Simulation summary

Calculations on the (001) surface of NaFe6Ge6 in Immm with the study of adsorption in BEEF-vdW (on RPBE's structures) yield a BEEF-vdW ensemble spread of the H* binding energy of 0.14 eV, a BEEF-vdW ensemble spread of the N* binding energy of 0.24 eV and a BEEF-vdW ensemble uncertainty in the adsorption energy difference between H and N of 0.16 eV.
Calculations on rhombohedral PbZrO3 in R3m with the study of doping limits (r2SCAN, against HSE06's band edges) yield a p-type doping limit above the VBM of 0.87 eV.
With r²SCAN, we obtain for Mg1 O6 Ru2 in #136 a G of 86 GPa and a Young's modulus of 226 GPa.
With HSE06, we obtain for Bi1 F4 Nb8 O28 Ta3 in #65 a magnetization M of 0.00 Bohr magnetons per atom.